Formula, Space group, Method, Result
ErPtIn, "P-62m, hexagonal", r²SCAN, Pt–In nearest-neighbor distance 2.75 Å; Er–Pt nearest-neighbor distance 2.99 Å
Ca8As5Se, "I-4, tetragonal", r2SCAN+rVV10, Ca–As nearest-neighbor distance 2.93 Å; Ca–Se nearest-neighbor distance 2.96 Å
YMgFe, "C2/m, monoclinic", r²SCAN, NN Fe–Fe separation 2.36 Å; Mg–Fe nearest-neighbor distance 2.70 Å; Y–Fe nearest-neighbor distance 2.92 Å
Sc10As3Se3, P-62m, r²SCAN, Sc–Se nearest-neighbor distance 2.68 Å; Sc–As nearest-neighbor distance 2.69 Å; NN Sc–Sc separation 2.77 Å
L21 YAg2In, -, r²SCAN, Ag–In nearest-neighbor distance 3.01 Å; Y–Ag nearest-neighbor distance 3.01 Å
Ba2Sn2Ge, "C2/m, monoclinic", r²SCAN, Sn–Ge nearest-neighbor distance 2.77 Å; Ba–Sn nearest-neighbor distance 3.42 Å
CoTeSe, "P213, cubic", r²SCAN, Co–Se nearest-neighbor distance 2.51 Å; Co–Te nearest-neighbor distance 2.59 Å
Y3AuS6, P-1, r²SCAN, Au–S nearest-neighbor distance 2.37 Å; Y–S nearest-neighbor distance 2.71 Å
Y3Ru, "Pnma, orthorhombic", r²SCAN, Y–Ru nearest-neighbor distance 2.70 Å
N2S3O, "Cc, monoclinic", r2SCAN+rVV10, S–O nearest-neighbor distance 1.48 Å; N–S nearest-neighbor distance 1.56 Å
Zn3Ga, "Pm-3m, cubic", r²SCAN, Zn–Ga nearest-neighbor distance 2.77 Å; NN Zn–Zn separation 2.77 Å
GdDyCCl2, "P3m1, trigonal", r2SCAN+rVV10, Dy–C nearest-neighbor distance 2.53 Å; Gd–C nearest-neighbor distance 2.55 Å; Dy–Cl nearest-neighbor distance 2.75 Å; Gd–Cl nearest-neighbor distance 2.78 Å
RbTlCdI4, P21/m, r2SCAN+rVV10, Cd–I nearest-neighbor distance 2.76 Å; Tl–I nearest-neighbor distance 3.50 Å; Rb–I nearest-neighbor distance 3.61 Å
Zr3Ru2Ag, "P4/mmm, tetragonal", r²SCAN, Zr–Ru nearest-neighbor distance 2.81 Å; Zr–Ag nearest-neighbor distance 3.00 Å
MgV2Rh9, "P4/mmm, tetragonal", r²SCAN, V–Rh nearest-neighbor distance 2.58 Å; NN Rh–Rh separation 2.65 Å; Mg–Rh nearest-neighbor distance 2.68 Å
K2CrMoN4, "P1, triclinic", r²SCAN, Cr–N nearest-neighbor distance 1.80 Å; Mo–N nearest-neighbor distance 1.85 Å; K–N nearest-neighbor distance 2.82 Å